Simulation summary

At the G0W0@r2SCAN + r2SCAN relaxation energies level, Pd_i in argutite (GeO2) (remark: a lower state may be missing; less sure for a partly filled d or f shell; an unsure finite-size correction; the host's gap may be too narrow; not converged with the cell's size; not checked against measurements) shows an E(+4/+3) - E_VBM of 0.67 eV and an E(+3/+2) - E_VBM of 1.90 eV.
According to HSE, a single Cl adatom on a free-standing 2H WS2 monolayer with 2% in-plane biaxial compression (remark: a charge is only barely stable; such values missed their lab check) has an E(+1/0) - E_VBM of 0.10 eV, an E_CBM - E(+1/0) of 2.45 eV and a (+1/0) transition level referenced to vacuum of -5.93 eV.
At the r²SCAN level, an additional molybdenum atom in the amorphous Sc2O3 matrix (mean of per-cell minimum-energy sites) (remark: not checked against measurements; a learned potential made the glass) shows an E(+6/+5) - E_VBM of 1.15 eV, an E(+5/+4) - E_VBM of 1.75 eV, an E(+4/+3) - E_VBM of 2.53 eV and an E(+3/0) - E_VBM of 3.63 eV.
At the DD-r2SCAN level, the V_O–S_O center in m-HfO2 (lowest-energy configuration for each charge state) (remark: its two charges lie on unlike sites or axes; not checked against measurements) shows an E(+1/0) - E_VBM of 4.97 eV, a shift per unit pressure of the (+1/0) defect level measured from the valence band edge, ET − EV of 0 meV/GPa and a rate of change with pressure of EC − ET for the (+1/0) level of 7 meV/GPa.
At the HISS level, N_O in tetragonal O4SiZr (space group I41/amd) (net spin moment: 0 μB for charge +1, 1 μB for charge 0) (remark: one charge is never the lowest (negative U); the same atoms are lower as another defect; this method missed its lab check) shows an E(+1/0) - E_VBM of 1.93 eV and an E_CBM - E(+1/0) of 5.49 eV.
At the HISS level, As_O in alpha-Al2O3 (net spin moment: 1 μB for charge +2, 0 μB for charge +1) (remark: one charge is never the lowest (negative U); this method missed its lab check) shows an E(+2/+1) - E_VBM of 3.60 eV and an E_CBM - E(+2/+1) of 5.85 eV.
According to HSE, Pd_Al in cubic AlAs4In3 (space group P-43m) (alloy with an ordered atomic arrangement) (remark: spin-orbit coupling matters here, and is left out; less sure for a partly filled d or f shell) has an E(+1/0) - E_VBM of 0.22 eV, an E_CBM - E(+1/0) of 0.81 eV, an E(0/−1) - E_VBM of 0.61 eV and an E_CBM - E(0/−1) of 0.43 eV.
According to HSE, freestanding 1T-PtSe2 monolayer with one Li adatom (remark: a charge is only barely stable; such values missed their lab check) has an E(0/−1) - E_VBM of 1.85 eV, an E_CBM - E(0/−1) of 0.13 eV and a (0/-1) transition level referenced to vacuum of -4.29 eV.
According to HSE, Cr_i in alpha-GeSe (space group Pnma) (remark: a lower state may be missing; less sure for a partly filled d or f shell; a charge may not be stable; this method missed its lab check) has an E(+1/0) - E_VBM of 1.13 eV, an E_CBM - E(+1/0) of 0.24 eV, an E(0/−1) - E_VBM of 1.16 eV and an E_CBM - E(0/−1) of 0.21 eV.
According to r2SCAN+rVV10 on r2SCAN geometries, an additional magnesium atom in the amorphous Y2O3 matrix (mean of per-cell minimum-energy sites) (remark: not checked against measurements; a learned potential made the glass; charge or spin leaves the guest in some cells; a charge between them is left out, as it didn't stay on the guest) has an E(+2/0) - E_VBM of 3.72 eV.
According to HSE, Au on La's site in rhombohedral LaAlO3 (space group R-3c) (remark: spin-orbit coupling matters here, and is left out; less sure for a partly filled d or f shell; r2SCAN misplaces the host's 4f levels; the host's gap may be too narrow) has an E(−2/−3) - E_VBM of 5.02 eV and an E_CBM - E(−2/−3) of 0.45 eV.
According to HSE, the Sc_Si–Ga_Si center in 4H-CSi (lowest-energy configuration for each charge state) (remark: the pair may not be bound; its two charges lie on unlike sites or axes; not checked against measurements) has an E(−1/−2) - E_VBM of 1.24 eV, a shift per unit pressure of the (-1/-2) defect level measured from the valence band edge, ET − EV of 7 meV/GPa and a rate of change with pressure of EC − ET for the (-1/-2) level of -5 meV/GPa.
At the r2SCAN+rVV10 with HSE06 band edges level, interstitial Pt in ZnTe (space group F-43m) (remark: a lower state may be missing; spin-orbit coupling matters here, and is left out; less sure for a partly filled d or f shell) shows an E(+1/0) - E_VBM of 0.33 eV and an E_CBM - E(+1/0) of 2.00 eV.
At the DD-RSH-CAM level, Br_F in rhombohedral FOY (space group R-3m) (remark: a charge may not be stable; the carriers may be the host's own; the host's gap may be too wide) shows an E(+2/+1) - E_VBM of 2.09 eV and an E_CBM - E(+2/+1) of 6.43 eV.
According to HSE, C on O's site in MgZnO2 (space group Pmc21) (an ordered alloy, on the 2a site with 2 Mg + 2 Zn neighbours at a mean 1.98 Å) (remark: an unsure finite-size correction; the host's gap may be too narrow) has an E(+6/+4) - E_VBM of 0.59 eV and an E_CBM - E(+6/+4) of 3.28 eV.
At the DD-r2SCAN level, Ge on P's site in zinc-blende InP (space group F-43m) (net spin 1 μB at charge 0 and 0 μB at charge -1) shows an E(0/−1) - E_VBM of 0.31 eV and an E_CBM - E(0/−1) of 1.17 eV. When InP (F-43m) is measured, the defect level above the valence band is 210 meV (for Ge, acceptor, P site). When InP (zincblende, F-43m) is measured, the defect level above the valence band is 210 meV, or 0.21 eV (for Ge, deep acceptor).
At the dielectric-dependent range-separated hybrid r2SCAN level, an adatom of As on free-standing monolayer 2H-WSe2 (remark: the same atoms are lower as another defect; such values missed their lab check) shows an E(+1/0) - E_VBM of 0.46 eV, an E_CBM - E(+1/0) of 2.11 eV, a (+1/0) transition level referenced to vacuum of -5.30 eV, an E(0/−1) - E_VBM of 2.17 eV, an E_CBM - E(0/−1) of 0.40 eV and a (0/-1) transition level referenced to vacuum of -3.59 eV.
At the DD-r2SCAN level, Mg on Hf's site next to W on Hf's site in HfZrO4 (space group Pc) (an ordered alloy, in its lowest form at each charge) (remark: not checked against measurements) shows an E(−1/−2) - E_VBM of 4.15 eV, a shift per unit pressure of the (-1/-2) defect level measured from the valence band edge, ET − EV of 17 meV/GPa and a rate of change with pressure of EC − ET for the (-1/-2) level of -3 meV/GPa.
According to HISS, Hg_Ti in tetragonal O3SrTi (space group I4/mcm) (net spin moment: 0 μB for charge +2, 1 μB for charge +1) (remark: one charge is never the lowest (negative U); depends on the cell's size; may include a distortion of the host itself; this method missed its lab check) has an E(+2/+1) - E_VBM of 1.49 eV and an E_CBM - E(+2/+1) of 2.57 eV.
At the DD-RSH-CAM level, Pt_Al in cubic Al4AsSb3 (space group P-43m) (alloy with an ordered atomic arrangement) (remark: spin-orbit coupling matters here, and is left out; less sure for a partly filled d or f shell) shows an E(+1/0) - E_VBM of 0.38 eV, an E_CBM - E(+1/0) of 1.09 eV, an E(0/−1) - E_VBM of 0.76 eV and an E_CBM - E(0/−1) of 0.72 eV.
At the r2SCAN with HSE06 band edges level, H on F's site in orthorhombic YF3 (space group Pnma) (on the 8d site with 3 Y + 8 F neighbours at a mean 2.55 Å) (remark: an unsure finite-size correction; the carriers may be the host's own; a charge may not be stable; the host's gap may be too narrow) shows an E(−2/−3) - E_VBM of 9.61 eV, an E_CBM - E(−2/−3) of 0.65 eV, an E(−3/−4) - E_VBM of 9.91 eV and an E_CBM - E(−3/−4) of 0.35 eV.
According to G0W0@r2SCAN + r2SCAN+rVV10 relaxation energies, As_Mg in tetragonal MgSe2Zn (space group P-4m2) (alloy with an ordered atomic arrangement) (remark: the host's gap may be too narrow; not converged with the cell's size; not checked against measurements) has an E(+2/+1) - E_VBM of 0.68 eV, an E(+1/0) - E_VBM of 2.34 eV and an E(0/−1) - E_VBM of 2.85 eV.
According to DD-RSH-CAM, Na_Ga in rhombohedral GaInO4Zn (space group R3m) (remark: the host's gap may be too wide) has an E(0/−1) - E_VBM of 1.81 eV and an E_CBM - E(0/−1) of 2.68 eV.
At the HISS level, interstitial H next to interstitial O in β-Ga2O3 (space group C2/m) (net spin 1 μB at charge 0 and 0 μB at charge -1, in a metastable form at charge 0) (remark: one charge is never the lowest (negative U); this method missed its lab check) shows an E(0/−1) - E_VBM of 2.26 eV and an E_CBM - E(0/−1) of 3.13 eV.